Within DFT-PBEsol, cubic Zr3YN4 (space group Pm-3m) is found to have a formation energy of -1.89 eV/atom.